First-principles data

## gaseous AlH(OH)2
ωB97X-D3(BJ) results
electric dipole moment: 1.34 D

## gaseous Co(EtCp)I
ωB97X-D3(BJ) results
electric dipole moment: 3.87 D

## gaseous Co(SiClF2)Cl
ωB97X-D3(BJ) results
remark: a ground state's spin is unsure
electric dipole moment: 0.88 D

## gaseous C2H9B3Cl2N4 (SMILES CN(C)B1NB(Cl)NB(Cl)N1), from the crystal structure (P-1, Z = 4, primitive cell)
rev-vdW-DF2 results
electric dipole moment: 3.70 D
lowest harmonic frequency: 4 cm-1
average B-Cl bond distance: 1.785 angstrom
average B-N bond distance: 1.432 angstrom